DFT results

DFT (r2SCAN) gives a neutral He interstitial in Cu6InO8Cl in Fm-3m (32-atom cell) a density of states within about 0.4 eV of the Fermi level of 0.447 states/eV per atom.